First-principles data

According to HSE06, Be on Ga's site next to interstitial H in β-Ga2O3 (C2/m) (charge +1, spin 1/2, on the Ga site with 4 O at a mean 1.84 Å, about C1 symmetry, nucleus: Ga with 6 O at 1.91 to 2.11 Å, 2.11 Å from the atom with the most spin) (remark: the isotropic part lacks core polarization) has a ⁶⁹Ga A-tensor eigenvalue of least magnitude of -33.7 MHz, a ⁶⁹Ga A-tensor eigenvalue of intermediate magnitude of -34.0 MHz and a principal value of A(⁶⁹Ga) with the greatest magnitude of -35.0 MHz. According to HSE06, the complex formed by a calcium atom occupying a gallium lattice site and a phosphorus atom occupying a nitrogen lattice site in wurtzite gallium mononitride (charge 0, spin 1/2, about C3v symmetry, nucleus: Ga with 4 N at 1.91 to 2.01 Å, 5.11 Å from the atom with the most spin, mean of 3 alike) (remark: the isotropic part lacks core polarization) has a ⁶⁹Ga A-tensor eigenvalue of least magnitude of -2.79 MHz, a ⁶⁹Ga A-tensor eigenvalue of intermediate magnitude of -4.97 MHz and a principal value of A(⁶⁹Ga) with the greatest magnitude of -5.07 MHz.